Ag3TaSSe3 in R3m, no. 160, (0001) biaxial strain, ε∥ = -2.25%, ε⊥ = 0
functional: r2SCAN meta-GGA
calculated lowest direct bandgap: 2.328 eV

PdP2 (palladium diphosphide) in C2/c, no. 15
functional: B3PW91
calculated lowest direct bandgap: 1.828 eV

InGa5As6 (indium gallium arsenide) in P31m, no. 157, uniaxial strain ε = +1.5% along [11-20]
functional: DD-RSH-CAM
calculated lowest direct bandgap: 0.946 eV

Mg2Zn3CdSe2Te4 in C2, no. 5
functional: r2SCAN meta-GGA
calculated lowest direct bandgap: 1.674 eV

NiAs-type barium oxide in P63/mmc, no. 194, (10-10) in-plane biaxial strain of -1%
functional: AM05
calculated lowest direct bandgap: 2.431 eV
experiment: unstrained BaO (NaCl type, Fm-3m): smallest direct gap 3.98 eV (single crystal, 2 K, direct gap at X point)

Ag2LiGaF6 (silver lithium gallium fluoride) in Fm-3m, no. 225
functional: DD-r2SCANH
calculated lowest direct bandgap: 7.150 eV

In6P3AsSb2 in P3m1, no. 156, ε = -1.5% along [1-100], all other strain components zero
functional: HISS
calculated lowest direct bandgap: 0.339 eV

LiAg3ZrSe4 (lithium silver zirconium selenide) in P-43m, no. 215
functional: DD-r2SCANH
calculated lowest direct bandgap: 3.051 eV

In4P2AsSb in P3m1
functional: CAM-B3LYP
calculated lowest direct bandgap: 2.452 eV

CaSc2O4 (calcium scandate) in Fd-3m, no. 227
functional: mBJ
calculated lowest direct bandgap: 5.388 eV

B3P2Sb in P3m1, +0.5% biaxial strain in the (0001) plane
functional: HSE06 hybrid DFT
calculated lowest direct bandgap: 2.314 eV
energy relative to the unstrained structure: 0.740 meV per atom
mean biaxial stress (tension positive): 1.831 GPa

Hg4Zn2S3Se3 in P3m1, no. 156
functional: HSE06 hybrid DFT
calculated lowest direct bandgap: 0.439 eV

Cd3Zn3Se5Te in P3m1, no. 156
functional: TASK
calculated lowest direct bandgap: 1.821 eV

SrPb2Br5Cl in Cm, no. 8
functional: HSE06 hybrid DFT
calculated lowest direct bandgap: 4.349 eV

TiSiC2 in P3m1, no. 156, under 6 GPa pressure
functional: HSE06 hybrid DFT
calculated lowest direct bandgap: 1.706 eV

K2HgSnSe4 in I-42m, at 2 GPa
functional: r2SCAN+SOC
calculated lowest direct bandgap: 1.972 eV